With r2SCAN meta-GGA, we obtain for BaPbF4 (P4/mmm) a density of 6.287 g cm⁻³, a mean nearest-neighbour distance of 2.599 Å, an a-axis lattice constant of 4.283 Å, a unit-cell edge length c of 6.055 Å and a mean distance between the lead site and the 4 closest atoms of 2.588 Å.
Calculations on Sc2B3N5 (Imm2) with r2SCAN meta-GGA yield a density of 3.875 g cm⁻³, a mean nearest-neighbour distance of 1.687 Å, an a-axis lattice constant of 2.818 Å, a lattice parameter b of 16.78 Å, a unit-cell edge length c of 3.486 Å and a mean distance between the boron site and the 4 closest atoms of 1.624 Å.
Calculations on HfRe (Pm-3m) with r2SCAN meta-GGA yield a density of 17.43 g cm⁻³, a mean nearest-neighbour distance of 2.826 Å, an a-axis lattice constant of 3.263 Å and a mean distance between the hafnium site and the 8 closest atoms of 2.826 Å.
With r2SCAN meta-GGA, we obtain for Pb2CuO2F2 (I4/mmm) a density of 8.916 g cm⁻³, a mean nearest-neighbour distance of 2.267 Å, an a-axis lattice constant of 3.849 Å, a unit-cell edge length c of 13.78 Å and a mean distance between the lead site and the 9 closest atoms of 2.703 Å.
Calculations on Sn2WMoSe8 (P3m1) with r2SCAN+rVV10 yield a density of 6.909 g cm⁻³, a mean nearest-neighbour distance of 2.634 Å, an a-axis lattice constant of 3.525 Å, a unit-cell edge length c of 25.66 Å and a mean distance between the selenium site and the 3 closest atoms of 2.635 Å.
With rVV10, we obtain for TaSn3S5Se3 (Pm) a density of 5.209 g cm⁻³, a mean nearest-neighbour distance of 2.588 Å, an a-axis lattice constant of 5.966 Å, a lattice parameter b of 3.734 Å, a unit-cell edge length c of 13.37 Å and an interaxial angle β in the conventional cell of 91.05 °.
With r2SCAN meta-GGA, we obtain for Na2InSbBr6 (R3) a density of 3.779 g cm⁻³, a mean nearest-neighbour distance of 2.891 Å, an a-axis lattice constant of 7.517 Å, a unit-cell edge length c of 20.53 Å and an average bond length from Br to its 4 closest atoms of 3.019 Å.
With r2SCAN meta-GGA, we obtain for SrTa2Pt2 (I4/mmm) a density of 12.62 g cm⁻³, a mean nearest-neighbour distance of 2.776 Å, an a-axis lattice constant of 4.574 Å, a unit-cell edge length c of 10.57 Å and a mean distance between the tantalum site and the 4 closest atoms of 2.596 Å.
Calculations on Ga3P2As (P3m1) with DFT (PBEsol) yield a density of 4.573 g cm⁻³, a mean nearest-neighbour distance of 2.369 Å, an a-axis lattice constant of 3.898 Å, a unit-cell edge length c of 9.548 Å and a mean distance between the gallium site and the 4 closest atoms of 2.387 Å.
With r2SCAN meta-GGA, we obtain for ZrCuNi3Ga (R3m) a density of 8.556 g cm⁻³, a mean nearest-neighbour distance of 2.498 Å, an a-axis lattice constant of 4.829 Å, a unit-cell edge length c of 11.55 Å, an average bond length from Ni to its 6 closest atoms of 2.402 Å and an average bond length from Cu to its 6 closest atoms of 2.376 Å.
Calculations on GaIn2As2Sb (P3m1) with r2SCAN meta-GGA yield a density of 5.487 g cm⁻³, a mean nearest-neighbour distance of 2.624 Å, an a-axis lattice constant of 4.325 Å, a unit-cell edge length c of 10.66 Å and a mean distance between the indium site and the 4 closest atoms of 2.683 Å.
Experiment gives ZnSe (F-43m) a density of 5.27 g/cm³ (Irtran 4). With r2SCAN meta-GGA, we obtain for ZnSe (P42/mnm) a density of 5.014 g cm⁻³, a mean nearest-neighbour distance of 2.428 Å, an a-axis lattice constant of 6.889 Å, a unit-cell edge length c of 4.029 Å and a mean distance between the selenium site and the 4 closest atoms of 2.458 Å.
Calculations on Zr2V2CN3 (Cmmm) with r2SCAN meta-GGA yield a density of 6.511 g cm⁻³, a mean nearest-neighbour distance of 2.120 Å, an a-axis lattice constant of 6.248 Å, a lattice parameter b of 8.808 Å, a unit-cell edge length c of 3.136 Å and a mean distance between the zirconium site and the 6 closest atoms of 2.211 Å.
With r2SCAN meta-GGA, we obtain for TiIn4N5 (I-4m2) a density of 6.420 g cm⁻³, a mean nearest-neighbour distance of 2.103 Å, an a-axis lattice constant of 3.476 Å, a unit-cell edge length c of 24.71 Å and a mean distance between the titanium site and the 4 closest atoms of 1.997 Å.
With r2SCAN meta-GGA, we obtain for Mn3Pb (Fm-3m) (remark: not the ground state) a density of 8.684 g cm⁻³, a mean nearest-neighbour distance of 2.848 Å, an a-axis lattice constant of 6.577 Å and a mean distance between the lead site and the 8 closest atoms of 2.848 Å.
With r2SCAN meta-GGA, we obtain for HfTa2AlC4 (Pmmm) a density of 11.52 g cm⁻³, a mean nearest-neighbour distance of 2.198 Å, an a-axis lattice constant of 3.159 Å, a lattice parameter b of 4.472 Å, a unit-cell edge length c of 6.278 Å and a mean distance between the tantalum site and the 6 closest atoms of 2.230 Å.
Calculations on In2Ga2Sb3As (P4mm) with r2SCAN meta-GGA yield a density of 6.593 g cm⁻³, a mean nearest-neighbour distance of 2.820 Å, an a-axis lattice constant of 5.654 Å, a unit-cell edge length c of 6.375 Å, an average bond length from Sb to its 5 closest atoms of 2.921 Å and an average bond length from As to its 5 closest atoms of 2.793 Å.
With r2SCAN meta-GGA, we obtain for Hf2Co4AgAu (I4/mmm) a density of 13.17 g cm⁻³, a mean nearest-neighbour distance of 2.674 Å, an a-axis lattice constant of 5.628 Å, a unit-cell edge length c of 7.144 Å, an average bond length from Au to its 12 closest atoms of 2.721 Å and an average bond length from Ag to its 12 closest atoms of 2.721 Å.
With r2SCAN meta-GGA, we obtain for Cs4TlICl4 (I4/m) a density of 3.824 g cm⁻³, a mean nearest-neighbour distance of 3.412 Å, an a-axis lattice constant of 11.18 Å, a unit-cell edge length c of 6.977 Å, an average distance between each Cl atom and its closest neighbour of 3.402 Å and an average distance between each I atom and its closest neighbour of 3.488 Å.
Calculations on Ga5AlN6 (P31m) with r2SCAN meta-GGA yield a density of 5.675 g cm⁻³, a mean nearest-neighbour distance of 1.921 Å, an a-axis lattice constant of 5.489 Å, a unit-cell edge length c of 5.154 Å and a mean distance between the nitrogen site and the 4 closest atoms of 1.938 Å.
Calculations on TlSrSCl (R3m) with r2SCAN meta-GGA yield a density of 4.781 g cm⁻³, a mean nearest-neighbour distance of 2.979 Å, an a-axis lattice constant of 4.294 Å, a unit-cell edge length c of 23.46 Å and a mean distance between the thallium site and the 6 closest atoms of 3.404 Å.
With HSE06 hybrid DFT, we obtain for Cd3Zn2S4Te (Imm2) a density of 4.875 g cm⁻³, a mean nearest-neighbour distance of 2.460 Å, an a-axis lattice constant of 4.101 Å, a lattice parameter b of 20.94 Å, a unit-cell edge length c of 5.742 Å and an average bond length from S to its 4 closest atoms of 2.472 Å.
With DFT (PBEsol), we obtain for Sn4Se5 (I4/m) a density of 6.009 g cm⁻³, a mean nearest-neighbour distance of 2.804 Å, an a-axis lattice constant of 9.097 Å, a unit-cell edge length c of 5.808 Å and an average first-shell bond length around the Se site of 2.884 Å.
Calculations on PbCd3Se2S2 (C2) with r2SCAN meta-GGA yield a density of 5.509 g cm⁻³, a mean nearest-neighbour distance of 2.610 Å, an a-axis lattice constant of 13.49 Å, a lattice parameter b of 5.874 Å, a unit-cell edge length c of 6.300 Å and an interaxial angle β in the conventional cell of 112.2 °.